Calculated properties

1. Rh₂₁Ni₂Pt [Immm]: r2SCAN meta-GGA net moment 0.26 μB per atom
2. Co₃Ni₂AgAl₁₅ [Cm]: SOGGA11 net moment 0.06 μB per atom
3. CaFeGe2O6 [C2/c], (001) surface, 10.4 Å film: BLYP net moment 0.40 μB per atom
4. Mo₄AlS₈(001) slab [I4̄m2], film thickness 4.8 Å: r2SCAN+D3(BJ) net moment 0.08 μB per atom